Simulation summary

shandite-type Ni3In2Se2, uniaxially strained by +1% along [1-100]
functional: GGA-PBEsol
mean lateral strain ε_lat: -0.324 %

intermetallic TaRh2Al in P4/mmm, no. 123, uniaxially strained by -3% along [110]
functional: r²SCAN
mean lateral strain ε_lat: 1.094 %

In5GaP3Sb3 in P3m1, no. 156, uniaxially strained by +1.2% along [0001]
functional: r²SCAN
mean lateral strain ε_lat: -0.260 %

intermetallic Nb4Mo3Ni2 in P-3m1, no. 164, uniaxially strained by -0.75% along [1-100]
functional: r²SCAN
mean lateral strain ε_lat: 0.294 %

corundum-type In2O3 in R-3c, no. 167, uniaxially strained by -1.5% along [1-100]
functional: HSE
mean lateral strain ε_lat: 0.550 %

Sn5SSe3Te in I4mm, no. 107, uniaxially strained by +2% along [001]
functional: HSE
mean lateral strain ε_lat: -0.153 %

intermetallic AuCu3Sn4 in P-3m1, no. 164, uniaxially strained by -0.5% along [11-20]
functional: r²SCAN
mean lateral strain ε_lat: 0.195 %

strontium tantalum oxide SrTaO3 in I4/mcm, no. 140, uniaxially strained by +1% along [110]
functional: r²SCAN
mean lateral strain ε_lat: -0.180 %

titanium chromium aluminum carbide TiCr2AlC2 in P63/mmc, no. 194, uniaxially strained by -2% along [0001]
functional: GGA-PBEsol
mean lateral strain ε_lat: 0.663 %

gallium aluminum phosphide Ga2Al5P7 in R3m, no. 160, uniaxially strained by -1% along [11-20]
functional: HSE
mean lateral strain ε_lat: 0.217 %

intermetallic Nb3Au2 in I4/mmm, no. 139, uniaxially strained by -1.5% along [001]
functional: r²SCAN
mean lateral strain ε_lat: 0.503 %

titanium vanadium oxide TiVO4 in I41md, no. 109, uniaxially strained by +1% along [100]
functional: r²SCAN
remark: doubtful: the reference from which the result counts may be unsound
mean lateral strain ε_lat: -0.173 %

K5AgO2Se in P4/mmm, +2% uniaxial strain along [001]
functional: HSE
mean lateral strain ε_lat: -0.587 %

magnesium titanium fluoride MgTiF6 in P-31c, no. 163, uniaxially strained by +3% along [0001]
functional: HSE
mean lateral strain ε_lat: -0.700 %

SnGeO3 in R-3, -1% uniaxial strain along [11-20]
functional: r²SCAN+rVV10
mean lateral strain ε_lat: 0.325 %

Hf4TiSe5Te5 in P3m1, no. 156, uniaxially strained by -1.5% along [1-100]
functional: r²SCAN+rVV10
mean lateral strain ε_lat: 0.370 %

magnesium scandium oxide Mg2Sc2O5 in P63/mmc, no. 194, uniaxially strained by -4.5% along [1-100]
functional: HSE
mean lateral strain ε_lat: 1.635 %

1T-ZrTe2 in P-3m1, no. 164, uniaxially strained by -1% along [11-20]
functional: r²SCAN+D3(BJ)
mean lateral strain ε_lat: 0.200 %

Bi4Ge3O12 in I4/mmm, +4.5% uniaxial strain along [110]
functional: r²SCAN+D3(BJ)
mean lateral strain ε_lat: -1.456 %

intermetallic V7Ru in I4/mmm, no. 139, uniaxially strained by -1.5% along [001]
functional: r²SCAN
mean lateral strain ε_lat: 0.495 %

intermetallic CuMo8 in I4/mmm, no. 139, uniaxially strained by +1.5% along [110]
functional: r²SCAN
mean lateral strain ε_lat: -0.512 %

UNi2P2 in I4/mmm, +0.75% uniaxial strain along [110]
functional: GGA-PBEsol
mean lateral strain ε_lat: -0.254 %

intermetallic NbVRu4Zn2 in P4/mmm, no. 123, uniaxially strained by +1% along [110]
functional: r²SCAN
mean lateral strain ε_lat: -0.289 %

Cd2HfTiO6 in R3, +1.5% uniaxial strain along [0001]
functional: HSE
mean lateral strain ε_lat: -0.317 %

scandium indium aluminum nitride ScInAl2N4 in P3m1, no. 156, uniaxially strained by -3% along [0001]
functional: GGA-PBEsol
mean lateral strain ε_lat: 0.953 %

Cd3SSe2 in P3m1, no. 156, uniaxially strained by +1.2% along [0001]
functional: r²SCAN
mean lateral strain ε_lat: -0.383 %

tetragonal TiRh, uniaxially strained by -1.5% along [001]
functional: r²SCAN
mean lateral strain ε_lat: 0.686 %

silver copper aluminum selenide Ag2CuAlSe4 in I-4, no. 82, uniaxially strained by +2.4% along [001]
functional: r²SCAN
mean lateral strain ε_lat: -1.017 %

Ga5Al3Se5S3 in P3m1, -0.75% uniaxial strain along [1-100]
functional: HSE06+D3
mean lateral strain ε_lat: 0.191 %

tetragonal TiIr, uniaxially strained by -2.4% along [001]
functional: r²SCAN
mean lateral strain ε_lat: 0.876 %

barium strontium thallium iodide BaSrTl2I6 in R3, no. 146, uniaxially strained by +3% along [0001]
functional: r²SCAN
mean lateral strain ε_lat: -1.139 %

Hf4C2AsS in P-6m2, -0.5% uniaxial strain along [0001]
functional: r²SCAN
mean lateral strain ε_lat: 0.147 %